Au2AgCu2In (P-6m2) was studied in r²SCAN-L (remark: doubtful: it includes the strain energy of another functional's geometry), where its enthalpy of formation equals 0.02 eV atom⁻¹.
C15 PuNi₂ (Fd3̄m) was studied in DFT (PBEsol) (remark: without LO-TO splitting), where its maximum zone-center phonon frequency (no LO-TO splitting) equals 306 cm^-1.
Bi₂SO₅ (P1) (P = 7.5 GPa) was studied in LC-ωPBE, where its computed bandgap energy equals 8.05 eV.
Within PET-OMat-S (machine-learned potential), CrFeSi₂ (Fm3̄m) is found to have a softest optical mode frequency at q = 0 (negative if unstable) of 188.4 cm^-1.